{"compound": "clean W(110) + 7.1 Cl/nm²", "system": "recoil ejection of WCl2 from the surface, recoil of 11.87 eV along the outward normal given to the entire WCl2 group with the ligands it shares with neighbours, 10 W–W and 4 Cl–W surface bonds, W 1.93 Å beneath the top atom, cell area 0.85 nm², 0 K, one trajectory", "method": "r²SCAN molecular dynamics", "kinetic energy of the WCl2 along the normal (at 207.97 fs) [eV]": 0.80, "kinetic energy of the WCl2 along the normal (at 283.88 fs) [eV]": 0.43}